Within WC, tetragonal CuAgAl₂Se₄ (I-4, no. 82) (remark: doubtful: it includes the strain energy of another functional's geometry) is found to have an energy of mixing from AgAlSe2 and CuAlSe2 in the I-42d structure of 7.623 meV/atom.